Crystal  Space group  Functional  Result
rhombohedral K2P  No. 166  r2SCAN+rVV10  net spin moment 0.00 μB/atom
Ruddlesden–Popper Ba3Sn2O7  -  r2SCAN+rVV10  ΔEf -2.64 eV atom⁻¹